Yb3SbN (Pm-3m); GGA-PBE; magnetization M: 0.0 μB/atom